{"compound": "SrPt5", "space_group": "P6/mmm", "method": "r2SCAN", "plasma frequency [eV]": 4.70, "rms Fermi velocity [×10⁵ m/s]": 5.47, "resistivity times mean free path [×10⁻¹⁶ Ω m²]": 13.1, "lowest plasma frequency [eV]": 4.44, "highest plasma frequency [eV]": 5.19, "resistivity times mean free path along best axis [×10⁻¹⁶ Ω m²]": 10.1}
{"compound": "Ca2Ag2Al", "space_group": "C2/m", "method": "r2SCAN", "plasma frequency [eV]": 3.61, "rms Fermi velocity [×10⁵ m/s]": 4.34, "resistivity times mean free path [×10⁻¹⁶ Ω m²]": 17.9, "lowest plasma frequency [eV]": 2.88, "highest plasma frequency [eV]": 4.00, "resistivity times mean free path along best axis [×10⁻¹⁶ Ω m²]": 15.4}
{"compound": "CuNi2S3", "space_group": "Fdd2", "method": "r2SCAN", "plasma frequency [eV]": 2.72, "rms Fermi velocity [×10⁵ m/s]": 2.73, "resistivity times mean free path [×10⁻¹⁶ Ω m²]": 21.0, "lowest plasma frequency [eV]": 1.98, "highest plasma frequency [eV]": 3.44, "resistivity times mean free path along best axis [×10⁻¹⁶ Ω m²]": 15.6}
{"compound": "Y2Si", "space_group": "Pnma", "method": "r2SCAN", "plasma frequency [eV]": 1.69, "rms Fermi velocity [×10⁵ m/s]": 2.75, "resistivity times mean free path [×10⁻¹⁶ Ω m²]": 52.3, "lowest plasma frequency [eV]": 1.19, "highest plasma frequency [eV]": 2.14, "resistivity times mean free path along best axis [×10⁻¹⁶ Ω m²]": 33.8}
{"compound": "La3Pd3Ge8", "space_group": "C2/m", "method": "r2SCAN", "plasma frequency [eV]": 3.12, "rms Fermi velocity [×10⁵ m/s]": 4.72, "resistivity times mean free path [×10⁻¹⁶ Ω m²]": 25.6, "lowest plasma frequency [eV]": 2.50, "highest plasma frequency [eV]": 3.75, "resistivity times mean free path along best axis [×10⁻¹⁶ Ω m²]": 19.1}
{"compound": "Cs2RbNiBr6", "space_group": "P-3m1", "method": "r2SCAN+U+rVV10", "plasma frequency [eV]": 0.99, "rms Fermi velocity [×10⁵ m/s]": 2.62, "resistivity times mean free path [×10⁻¹⁶ Ω m²]": 135, "lowest plasma frequency [eV]": 0.04, "highest plasma frequency [eV]": 1.21, "resistivity times mean free path along best axis [×10⁻¹⁶ Ω m²]": 90.0}
{"compound": "Zr3Nb2Ge3", "space_group": "P63/mcm", "method": "r2SCAN", "plasma frequency [eV]": 2.60, "rms Fermi velocity [×10⁵ m/s]": 2.94, "resistivity times mean free path [×10⁻¹⁶ Ω m²]": 24.1, "lowest plasma frequency [eV]": 2.04, "highest plasma frequency [eV]": 3.46, "resistivity times mean free path along best axis [×10⁻¹⁶ Ω m²]": 17.0}
{"compound": "YSnTe", "space_group": "P4/nmm", "method": "r2SCAN+rVV10", "plasma frequency [eV]": 4.76, "rms Fermi velocity [×10⁵ m/s]": 7.25, "resistivity times mean free path [×10⁻¹⁶ Ω m²]": 18.7, "lowest plasma frequency [eV]": 1.85, "highest plasma frequency [eV]": 5.68, "resistivity times mean free path along best axis [×10⁻¹⁶ Ω m²]": 13.8}
{"compound": "SrLa2Rh", "space_group": "R3m", "method": "r2SCAN", "plasma frequency [eV]": 1.49, "rms Fermi velocity [×10⁵ m/s]": 2.49, "resistivity times mean free path [×10⁻¹⁶ Ω m²]": 59.4, "lowest plasma frequency [eV]": 1.26, "highest plasma frequency [eV]": 1.59, "resistivity times mean free path along best axis [×10⁻¹⁶ Ω m²]": 54.0}
{"compound": "ZrPd3Au4", "space_group": "Immm", "method": "r2SCAN", "plasma frequency [eV]": 4.46, "rms Fermi velocity [×10⁵ m/s]": 6.73, "resistivity times mean free path [×10⁻¹⁶ Ω m²]": 17.6, "lowest plasma frequency [eV]": 3.31, "highest plasma frequency [eV]": 4.98, "resistivity times mean free path along best axis [×10⁻¹⁶ Ω m²]": 13.9}
{"compound": "La4GaSeS2", "space_group": "P2/m", "method": "r2SCAN+rVV10", "plasma frequency [eV]": 2.80, "rms Fermi velocity [×10⁵ m/s]": 4.03, "resistivity times mean free path [×10⁻¹⁶ Ω m²]": 27.2, "lowest plasma frequency [eV]": 2.48, "highest plasma frequency [eV]": 3.17, "resistivity times mean free path along best axis [×10⁻¹⁶ Ω m²]": 22.2}
{"compound": "Ag3PtCl8", "space_group": "C222", "method": "r2SCAN+rVV10", "plasma frequency [eV]": 1.63, "rms Fermi velocity [×10⁵ m/s]": 2.07, "resistivity times mean free path [×10⁻¹⁶ Ω m²]": 58.0, "lowest plasma frequency [eV]": 0.26, "highest plasma frequency [eV]": 2.11, "resistivity times mean free path along best axis [×10⁻¹⁶ Ω m²]": 37.1}
{"compound": "SrIrO3", "space_group": "C2/c", "method": "r2SCAN", "plasma frequency [eV]": 2.22, "rms Fermi velocity [×10⁵ m/s]": 2.48, "resistivity times mean free path [×10⁻¹⁶ Ω m²]": 26.7, "lowest plasma frequency [eV]": 2.07, "highest plasma frequency [eV]": 2.32, "resistivity times mean free path along best axis [×10⁻¹⁶ Ω m²]": 24.5}
{"compound": "Mg3Zr5", "space_group": "Pmm2", "method": "r2SCAN", "plasma frequency [eV]": 2.09, "rms Fermi velocity [×10⁵ m/s]": 2.28, "resistivity times mean free path [×10⁻¹⁶ Ω m²]": 28.0, "lowest plasma frequency [eV]": 1.21, "highest plasma frequency [eV]": 2.99, "resistivity times mean free path along best axis [×10⁻¹⁶ Ω m²]": 15.1}
{"compound": "Sc2MgSi2", "space_group": "P4/mbm", "method": "r2SCAN", "plasma frequency [eV]": 2.78, "rms Fermi velocity [×10⁵ m/s]": 4.32, "resistivity times mean free path [×10⁻¹⁶ Ω m²]": 28.3, "lowest plasma frequency [eV]": 2.41, "highest plasma frequency [eV]": 3.41, "resistivity times mean free path along best axis [×10⁻¹⁶ Ω m²]": 18.3}
{"compound": "YFeSi", "space_group": "P4/nmm", "method": "r2SCAN", "plasma frequency [eV]": 2.77, "rms Fermi velocity [×10⁵ m/s]": 4.02, "resistivity times mean free path [×10⁻¹⁶ Ω m²]": 26.9, "lowest plasma frequency [eV]": 1.76, "highest plasma frequency [eV]": 3.16, "resistivity times mean free path along best axis [×10⁻¹⁶ Ω m²]": 21.0}
{"compound": "ScNi4Ag", "space_group": "F-43m", "method": "r2SCAN", "plasma frequency [eV]": 3.09, "rms Fermi velocity [×10⁵ m/s]": 2.41, "resistivity times mean free path [×10⁻¹⁶ Ω m²]": 15.9, "spin polarisation of current [%]": 16}
{"compound": "Mn6Rh5Pt", "space_group": "Immm", "method": "r2SCAN", "plasma frequency [eV]": 3.66, "rms Fermi velocity [×10⁵ m/s]": 3.77, "resistivity times mean free path [×10⁻¹⁶ Ω m²]": 15.6, "lowest plasma frequency [eV]": 2.38, "highest plasma frequency [eV]": 4.41, "resistivity times mean free path along best axis [×10⁻¹⁶ Ω m²]": 10.4}
{"compound": "Pt3Bi4", "space_group": "C2/m", "method": "r2SCAN+rVV10", "plasma frequency [eV]": 5.00, "rms Fermi velocity [×10⁵ m/s]": 7.21, "resistivity times mean free path [×10⁻¹⁶ Ω m²]": 15.0, "lowest plasma frequency [eV]": 3.96, "highest plasma frequency [eV]": 5.67, "resistivity times mean free path along best axis [×10⁻¹⁶ Ω m²]": 11.8}
{"compound": "Ta8W2Mo", "space_group": "C2/m", "method": "r2SCAN", "plasma frequency [eV]": 5.56, "rms Fermi velocity [×10⁵ m/s]": 4.98, "resistivity times mean free path [×10⁻¹⁶ Ω m²]": 8.65, "lowest plasma frequency [eV]": 5.37, "highest plasma frequency [eV]": 5.90, "resistivity times mean free path along best axis [×10⁻¹⁶ Ω m²]": 7.96}
{"compound": "In2Ga2Sn", "space_group": "C2/m", "method": "r2SCAN", "plasma frequency [eV]": 5.13, "rms Fermi velocity [×10⁵ m/s]": 8.23, "resistivity times mean free path [×10⁻¹⁶ Ω m²]": 16.4, "lowest plasma frequency [eV]": 4.41, "highest plasma frequency [eV]": 5.84, "resistivity times mean free path along best axis [×10⁻¹⁶ Ω m²]": 13.4}
{"compound": "YCo4Sn2Ge4", "space_group": "I-42m", "method": "r2SCAN", "plasma frequency [eV]": 2.52, "rms Fermi velocity [×10⁵ m/s]": 3.39, "resistivity times mean free path [×10⁻¹⁶ Ω m²]": 27.1, "lowest plasma frequency [eV]": 1.97, "highest plasma frequency [eV]": 2.76, "resistivity times mean free path along best axis [×10⁻¹⁶ Ω m²]": 23.2}
{"compound": "Zr2Co15Ni2", "space_group": "R-3m", "method": "r2SCAN", "plasma frequency [eV]": 3.36, "rms Fermi velocity [×10⁵ m/s]": 2.56, "resistivity times mean free path [×10⁻¹⁶ Ω m²]": 15.7, "lowest plasma frequency [eV]": 3.24, "highest plasma frequency [eV]": 3.60, "resistivity times mean free path along best axis [×10⁻¹⁶ Ω m²]": 13.0}
{"compound": "In11Se16", "space_group": "P-4m2", "method": "r2SCAN+rVV10", "plasma frequency [eV]": 1.98, "rms Fermi velocity [×10⁵ m/s]": 5.30, "resistivity times mean free path [×10⁻¹⁶ Ω m²]": 69.4, "lowest plasma frequency [eV]": 1.76, "highest plasma frequency [eV]": 2.09, "resistivity times mean free path along best axis [×10⁻¹⁶ Ω m²]": 65.1}
{"compound": "Y6Mg23Sb", "space_group": "Fm-3m", "method": "r2SCAN", "plasma frequency [eV]": 2.49, "rms Fermi velocity [×10⁵ m/s]": 3.00, "resistivity times mean free path [×10⁻¹⁶ Ω m²]": 27.4}
{"compound": "Sc3N2", "space_group": "P-3m1", "method": "r2SCAN", "plasma frequency [eV]": 3.28, "rms Fermi velocity [×10⁵ m/s]": 4.23, "resistivity times mean free path [×10⁻¹⁶ Ω m²]": 19.8, "lowest plasma frequency [eV]": 1.56, "highest plasma frequency [eV]": 3.86, "resistivity times mean free path along best axis [×10⁻¹⁶ Ω m²]": 14.3}
{"compound": "B2 VMn", "method": "r2SCAN", "plasma frequency [eV]": 4.74, "rms Fermi velocity [×10⁵ m/s]": 4.14, "resistivity times mean free path [×10⁻¹⁶ Ω m²]": 10.3, "spin polarisation of current [%]": 43}
{"compound": "La2Sc2Ge2O", "space_group": "I4/mmm", "method": "r2SCAN", "plasma frequency [eV]": 2.11, "rms Fermi velocity [×10⁵ m/s]": 3.02, "resistivity times mean free path [×10⁻¹⁶ Ω m²]": 36.5, "lowest plasma frequency [eV]": 1.55, "highest plasma frequency [eV]": 2.33, "resistivity times mean free path along best axis [×10⁻¹⁶ Ω m²]": 31.2}
{"compound": "K5OCl", "space_group": "C2/c", "method": "r2SCAN+rVV10", "plasma frequency [eV]": 2.10, "rms Fermi velocity [×10⁵ m/s]": 4.67, "resistivity times mean free path [×10⁻¹⁶ Ω m²]": 54.4, "lowest plasma frequency [eV]": 1.17, "highest plasma frequency [eV]": 2.55, "resistivity times mean free path along best axis [×10⁻¹⁶ Ω m²]": 37.6}
{"compound": "SrCa3Zn", "space_group": "Cm", "method": "r2SCAN", "plasma frequency [eV]": 2.07, "rms Fermi velocity [×10⁵ m/s]": 3.05, "resistivity times mean free path [×10⁻¹⁶ Ω m²]": 39.9, "lowest plasma frequency [eV]": 1.59, "highest plasma frequency [eV]": 2.41, "resistivity times mean free path along best axis [×10⁻¹⁶ Ω m²]": 31.2}
{"compound": "NbRh4Ga5", "space_group": "P4/mmm", "method": "r2SCAN", "plasma frequency [eV]": 3.80, "rms Fermi velocity [×10⁵ m/s]": 5.10, "resistivity times mean free path [×10⁻¹⁶ Ω m²]": 19.2, "lowest plasma frequency [eV]": 3.26, "highest plasma frequency [eV]": 4.04, "resistivity times mean free path along best axis [×10⁻¹⁶ Ω m²]": 16.1}
{"compound": "NiZnGe", "space_group": "P4/nmm", "method": "r2SCAN", "plasma frequency [eV]": 6.09, "rms Fermi velocity [×10⁵ m/s]": 6.33, "resistivity times mean free path [×10⁻¹⁶ Ω m²]": 8.79, "lowest plasma frequency [eV]": 6.03, "highest plasma frequency [eV]": 6.12, "resistivity times mean free path along best axis [×10⁻¹⁶ Ω m²]": 8.39}